rev-vdW-DF2 gives SiCl₂I₂* → SiClI₂* + Cl* on the Si-terminated C54-TiSi₂(111) surface (remark: this method missed its lab check) an activation energy (E_a) relative to the adsorbed reactant state of 0.73 eV and an apparent activation energy relative to the gas-phase reactant of 0.12 eV.
r2SCAN+rVV10//rev-vdW-DF2 gives the dissociation step *CH₃NH₂ → *CH₃ + *NH₂ on the Al-terminated (001) facet of theta-phase CuAl₂ (remark: the same calculation in rev-vdW-DF2 missed its lab check) an activation energy (E_a) relative to the adsorbed reactant state of 2.13 eV and an apparent activation energy relative to the gas-phase reactant of 0.90 eV.
r2SCAN+rVV10//rev-vdW-DF2 gives CCHCHCO* dissociation into CHCHC* and CO* on Rh(111) (remark: the same calculation in rev-vdW-DF2 missed its lab check; the slab's lower magnetic state isn't used) an activation energy (E_a) relative to the adsorbed reactant state of 0.92 eV.
rev-vdW-DF2 predicts that cyclo[CCCH(O)CHCHCH]_ad → CHCHCHCCCHO_ad on the (211) surface of Ir (remark: this method missed its lab check) has an activation energy (E_a) relative to the adsorbed reactant state of 0.84 eV.
rev-vdW-DF2 gives the reaction Ru(cyclo[CCHCHCHCH])(Cp)* → Ru(Cp)* + cyclo[CCHCHCHCH]* on Ru(10-15) (remark: this method missed its lab check) an activation energy (E_a) relative to the adsorbed reactant state of 0.75 eV.
r2SCAN+rVV10//rev-vdW-DF2 predicts that *CH₂CHC → *CHCHC + *H over Mo(110) (remark: the same calculation in rev-vdW-DF2 missed its lab check) has an activation energy (E_a) relative to the adsorbed reactant state of 0.44 eV.
optB88-vdW//rev-vdW-DF2 predicts that the elementary step HCO* → CH* + O* on the Al-terminated (110) surface of γ-TiAl (remark: the same calculation in rev-vdW-DF2 missed its lab check) has an activation energy (E_a) relative to the adsorbed reactant state of 0.23 eV.
RPBE//rev-vdW-DF2 predicts that the reaction cyclo[CH2CH2CH2CHCH]* → cyclo[CH2CH2CHCHCH]* + H* on Si-terminated CoSi2(111) (remark: the reactant is unbound in this method, so this means little) has an activation energy (E_a) relative to the adsorbed reactant state of 0.78 eV.
optB88-vdW//rev-vdW-DF2 predicts that Ni(111): O₂* → 2 O* (remark: the same calculation in rev-vdW-DF2 missed its lab check; it probably has a faster way to split) has an activation energy (E_a) relative to the adsorbed reactant state of 0.04 eV and an apparent activation energy relative to the gas-phase reactant of -1.69 eV.
r2SCAN+rVV10//rev-vdW-DF2 predicts that the reaction C2H6* → 2 CH3* on Si-terminated hexagonal MoSi2(10-11) (remark: the same calculation in rev-vdW-DF2 missed its lab check; only an estimate, as no saddle converged) has an activation energy (E_a) relative to the adsorbed reactant state of 2.38 eV and an apparent activation energy relative to the gas-phase reactant of 2.14 eV.
RPBE//rev-vdW-DF2 predicts that the decomposition of adsorbed CH₂C(C)CH₂ to adsorbed CH₂CC and CH₂ over the Mo/N-terminated (001) surface of β-Mo₂N (remark: the program warned about an electronic state) has an activation energy (E_a) relative to the adsorbed reactant state of 1.70 eV.
RPBE//rev-vdW-DF2 gives NH₂* dissociation to NH* + H* on the CoAl(110) surface exposing both Al and Co an activation energy (E_a) relative to the adsorbed reactant state of 0.65 eV.